Computed values

[DFT (r2SCAN)] In3Ga2PSb4 (Imm2), (100) surface, 6.6 Å film: calculated lowest direct bandgap = 0.485 eV